r²SCAN predicts that the Ba-Cu-Al compound BaCu2Al9 (I4_1/amd, #141) (remark: metallic, and in good metals electrons carry most of the heat) has a bulk over shear modulus of 2.11, a longitudinal sound speed of 5.61 km/s, a transverse sound speed of 3.02 km/s, a mean sound speed of 3.38 km/s, a Debye temperature of 387 K and a minimum lattice thermal conductivity of 0.96 W/(m K).
r²SCAN predicts that the bismuth americium oxide BiAm3O3 (C2/m, #12) (remark: metallic, and in good metals electrons carry most of the heat) has a bulk over shear modulus of 2.39, a longitudinal sound speed of 3.32 km/s, a transverse sound speed of 1.72 km/s, a mean sound speed of 1.92 km/s, a Debye temperature of 208 K and a minimum lattice thermal conductivity of 0.50 W/(m K).
r²SCAN gives the Hf-Ga-Al compound HfGaAl (Cmmm, #65) (remark: metallic, and in good metals electrons carry most of the heat) a bulk over shear modulus of 1.51, a longitudinal sound speed of 4.95 km/s, a transverse sound speed of 2.93 km/s, a mean sound speed of 3.25 km/s, a Debye temperature of 374 K and a minimum lattice thermal conductivity of 0.90 W/(m K).
r²SCAN predicts that Co2Al (Cmcm) (remark: metallic, and in good metals electrons carry most of the heat) has a bulk over shear modulus of 1.77, a longitudinal sound speed of 6.55 km/s, a transverse sound speed of 3.72 km/s, a mean sound speed of 4.14 km/s, a Debye temperature of 546 K and a minimum lattice thermal conductivity of 1.5 W/(m K).